DFT results

ZrTi3 (space group Pmm2) was studied in r2SCAN, where its mean Bader basin volume (Zr) equals 22.9 Å³ and its mean Bader basin volume (Ti) equals 17.6 Å³.
Within r2SCAN, ScAgAu (space group I4mm) is found to have a bulk modulus of 115 GPa.
PdPt₆Sb₂ (space group Immm) was studied in r2SCAN, where its quadrupole coupling size (Sb) equals 250 MHz and its highest NQR line (Sb) equals 73.9 MHz.
AgBiSnS₃ (space group P2₁/m) was studied in r²SCAN+rVV10 shifted to the HSE06 gap, where its refractive index at long wavelengths equals 3.44, its electronic permittivity equals 11.8, its refractive index at 589 nm equals 4.44, its birefringence at long wavelengths equals 0.386, its birefringence at 589 nm equals 0.649 and its onset of direct absorption at 1 per μm equals 1.64 eV.
Within r2SCAN, Ni5GaSb (space group P4/mmm) is found to have a nearest neighbours (Ni–Ga) of 2.47 Å, a nearest neighbours (Ni–Ni) of 2.47 Å and a nearest neighbours (Ni–Sb) of 2.53 Å.
KSO₂Cl (space group P2₁) was studied in r2SCAN, where its electrons per atom (filled shells, O 2p) equals 4.8 and its band centre from the valence band top (filled shells, O 2p) equals -3.26 eV.
Zr₁₀GeBi₆ (space group P-31m) was studied in r2SCAN, where its resistivity times mean free path along worst axis equals 40.3 ×10⁻¹⁶ Ω m².
Within r²SCAN+rVV10, YSI (space group Pmmn) is found to have a hole mass (along c) of 0.74 m_e, a hole mass (along a) of 1.2 m_e and a hole mass (along b) of 1.3 m_e.
Within r²SCAN+rVV10, CsPd₂Bi (space group Pmmn) is found to have a reflectance (450 nm) of 41 %, a reflectance (550 nm) of 35 %, a reflectance (633 nm) of 37 % and a reflectance (650 nm) of 38 %.
LaCeTi2O6 (space group Pmn21) was studied in r²SCAN+U, where its computed least direct gap equals 0.79 eV.
Sc2VPt9 (space group P4/mmm) was studied in r2SCAN, where its electrons per atom (filled shells, Sc 3d) equals 1.8, its band centre from the Fermi level (filled shells, Sc 3d) equals -3.22 eV, its electrons per atom (filled shells, V 3d) equals 3.7, its band centre from the Fermi level (filled shells, V 3d) equals -2.29 eV, its electrons per atom (filled shells, Pt 5d) equals 8.9 and its band centre from the Fermi level (filled shells, Pt 5d) equals -3.57 eV.
Within r²SCAN+U, MgUF₆ (space group Fm-3m) is found to have a distance to the next valence band of its spin of 0.20 eV.
Within r2SCAN, KB₆ (potassium hexaboride) (space group Pm-3m) is found to have a computed band gap of 0.00 eV.
MgIrSn (space group Pnma) was studied in r2SCAN, where its mean Bader charge (Mg) equals 1.59 e, its mean Bader charge (Ir) equals -1.85 e and its mean Bader charge (Sn) equals 0.26 e.
Na₃MnSiO₄(BO₃) (space group P2₁/m) was studied in r²SCAN+U, where its electrons per atom (filled shells, O 2p) equals 5.1 and its band centre from the valence band top (filled shells, O 2p) equals -2.40 eV.
Within r2SCAN, Sc₆SnGe₂Te₃ (space group C2/m) is found to have a colour CIELAB (L*) of 70, a colour CIELAB (a*) of 4, a colour CIELAB (b*) of -1 and a colour CIELAB (C*) of 4.